Computed values

[r2SCAN+SOC] intermetallic Ta2Mn3Al in No. 194: magnetocrystalline anisotropy K = 3.21 MJ/m³, E_MAE = 0.58 meV per magnetic atom
[r2SCAN+SOC] intermetallic NiRh9Pt2 in No. 123: magnetocrystalline anisotropy K = -0.16 MJ/m³, E_MAE = -0.081 meV per magnetic atom
[r2SCAN+SOC] Mg2NbVO6 in R3: magnetocrystalline anisotropy K = -0.15 MJ/m³, E_MAE = -0.098 meV per magnetic atom
[r2SCAN+SOC] magnesium iron phosphide (MgFeP) in No. 62: magnetocrystalline anisotropy K = 0.30 MJ/m³, E_MAE = 0.080 meV per magnetic atom
[r2SCAN+SOC] intermetallic Co3Ni7 in No. 12: magnetocrystalline anisotropy K = 0.60 MJ/m³, E_MAE = 0.040 meV per magnetic atom, magnetocrystalline anisotropy field μ₀H_A = 1.3 T, magnetic hardness parameter = 0.73, theoretical (BH)_max = 278 kJ/m³
[r2SCAN+SOC] manganese vanadium chloride (MnVCl6) in No. 1: magnetocrystalline anisotropy K = 0.15 MJ/m³, E_MAE = 0.086 meV per magnetic atom, magnetocrystalline anisotropy field μ₀H_A = 0.99 T, magnetic hardness parameter = 1.15, theoretical (BH)_max = 28 kJ/m³
[r2SCAN+SOC] scandium vanadium indium carbide (Sc2VInC) in No. 123: magnetocrystalline anisotropy K = -0.071 MJ/m³, E_MAE = -0.038 meV per magnetic atom
[r2SCAN+SOC] As2 Fe1 H6 N1 O8 in No. 2: magnetocrystalline anisotropy K = 0.032 MJ/m³, E_MAE = 0.036 meV per magnetic atom
[r2SCAN+SOC] V5CAs3 in P63/mcm: magnetocrystalline anisotropy K = -0.047 MJ/m³, E_MAE = -0.017 meV per magnetic atom
[r2SCAN+SOC] magnesium manganese nitride (Mg6MnN5) in No. 193: magnetocrystalline anisotropy K = -0.25 MJ/m³, E_MAE = -0.23 meV per magnetic atom
[r2SCAN+SOC] MnPd9Ga2 in P4/mmm: magnetocrystalline anisotropy K = 0.026 MJ/m³, E_MAE = 0.028 meV per magnetic atom
[r2SCAN+SOC] LaNi4Pd8 in I4/mmm: magnetocrystalline anisotropy K = 0.26 MJ/m³, E_MAE = 0.081 meV per magnetic atom, magnetocrystalline anisotropy field μ₀H_A = 2.4 T, magnetic hardness parameter = 2.05, theoretical (BH)_max = 16 kJ/m³
[r2SCAN+SOC] intermetallic V2Zn in No. 11: magnetocrystalline anisotropy K = 0.085 MJ/m³, E_MAE = 0.022 meV per magnetic atom, magnetocrystalline anisotropy field μ₀H_A = 0.62 T, magnetic hardness parameter = 0.95, theoretical (BH)_max = 24 kJ/m³
[r2SCAN+SOC] intermetallic Ti6FeNi5 in No. 10: magnetocrystalline anisotropy K = 0.040 MJ/m³, E_MAE = 0.040 meV per magnetic atom
[r2SCAN+SOC] Mn2TiSnO6 in R3: magnetocrystalline anisotropy K = -0.056 MJ/m³, E_MAE = -0.020 meV per magnetic atom
[r2SCAN+SOC] barium cobalt platinum nitride (Ba2CoPtN) in No. 123: magnetocrystalline anisotropy K = -0.48 MJ/m³, E_MAE = -0.34 meV per magnetic atom
[r2SCAN+SOC] intermetallic ZrNb3Fe8 in No. 160: magnetocrystalline anisotropy K = 0.17 MJ/m³, E_MAE = 0.022 meV per magnetic atom, magnetocrystalline anisotropy field μ₀H_A = 0.36 T, magnetic hardness parameter = 0.39, theoretical (BH)_max = 229 kJ/m³
[r2SCAN+SOC] MnFe5Ge3 in P-31m: magnetocrystalline anisotropy K = 0.13 MJ/m³, E_MAE = 0.015 meV per magnetic atom, magnetocrystalline anisotropy field μ₀H_A = 0.27 T, magnetic hardness parameter = 0.34, theoretical (BH)_max = 194 kJ/m³
[r2SCAN+SOC] Co4Ni3 in Immm: magnetocrystalline anisotropy K = 0.070 MJ/m³, E_MAE = 0.0047 meV per magnetic atom, magnetocrystalline anisotropy field μ₀H_A = 0.12 T, magnetic hardness parameter = 0.20, theoretical (BH)_max = 129 kJ/m³
[r2SCAN+SOC] Hf2Fe3Ir in P63/mmc: magnetocrystalline anisotropy K = 2.60 MJ/m³, E_MAE = 0.48 meV per magnetic atom
[r2SCAN+SOC] strontium chromium fluoride (SrCrF6) in No. 148: magnetocrystalline anisotropy K = -0.50 MJ/m³, E_MAE = -0.37 meV per magnetic atom
[r2SCAN+SOC] intermetallic Sc2Fe3Al in No. 194: magnetocrystalline anisotropy K = 0.44 MJ/m³, E_MAE = 0.083 meV per magnetic atom
[r2SCAN+SOC] chromium tin telluride (CrSnTe3) in No. 148: magnetocrystalline anisotropy K = 0.40 MJ/m³, E_MAE = 0.37 meV per magnetic atom, magnetocrystalline anisotropy field μ₀H_A = 5.0 T, magnetic hardness parameter = 3.52, theoretical (BH)_max = 8 kJ/m³
[r2SCAN+SOC] intermetallic Sc2Fe3Cu in No. 194: magnetocrystalline anisotropy K = 0.68 MJ/m³, E_MAE = 0.13 meV per magnetic atom, magnetocrystalline anisotropy field μ₀H_A = 2.3 T, magnetic hardness parameter = 1.25, theoretical (BH)_max = 109 kJ/m³